At the r2SCAN, from the optical spectrum level, TiTa5C4 [C2/m] shows a plasma frequency ωp of the free electrons of 3.31 eV.
At the r²SCAN level, the (011) surface of cementite (Fe3C) [Pnma] shows an electron work function of 3.95 eV.
At the G₀W₀@r2SCAN (with r2SCAN's spin-orbit coupling added) level, MgCd3S4 [P-43m] shows a minimum vertical band gap from one-shot GW with spin-orbit coupling of 3.05 eV and a theoretical difference between the direct and fundamental band gaps (G0W0+SOC) of 0.00 eV.
According to PBEsol, at 300 K with vibrations, LaMg2Ni9 [R-3m] has a PBEsol volume at 300 K including vibrational effects of 13.33 A^3/atom.